Simulation summary

Compound, Symmetry, Case, Method, Longest distance from Cd to its first shell of neighbours [Å], Strain normal to the (001) plane [%]
Pb2CdS3, Immm, +3% biaxial strain in the (001) plane, r2SCAN, 3.037, -2.184